compound; space group; system; functional; remark; result
Si2BP; I-42d; (001) surface, ending in 2 Si over BP, from the bulk band edges; HSE06; -; electron affinity 4.59 eV
HfZrO4; Pc; Sr on Hf's site next to Y on Zr's site, an ordered alloy; r2SCAN; the host may rearrange around Sr_Hf–Y_Zr(0); transition level above valence band (0/-1) 0.18 eV